[PBE] ordered GeSe0.75S0.25, 2D sheet: E_vac − E_VBM = 4.6 eV
[HSEsol] tetragonal LaSi2NbO8 (1 0 0) surface in I-4m2, thickness t = 10.3 Å: E_vac − E_VBM = 8.1 eV
[HSE06@PBE] Bi5SbTe9, neutral Te monovacancy (site 5 of 9) in a sheet, 30-atom supercell: E_vac − E_VBM = 5.2 eV
[PBEsol] cubic Li2S (1 1 0) surface, thickness t = 10.1 Å: E_vac − E_VBM = 5.4 eV
[PBEsol] rhombohedral ordered Mg0.4Zn0.6S (11-20) surface in R3m, thickness t = 5.8 Å: E_vac − E_VBM = 6.1 eV
[PBE] monoclinic ordered CdSe0.25Te0.75 (0 1 0) surface in Cm, thickness t = 9.2 Å: E_vac − E_VBM = 5.5 eV
[HSE06] trigonal PbSn2SSe2 (10-10) surface in P-3m1, thickness t = 3.6 Å: E_vac − E_VBM = 4.8 eV
[PBEsol] HfTiO4 in C2/m, (001) surface, 12.9 Å film: E_vac − E_VBM = 6.8 eV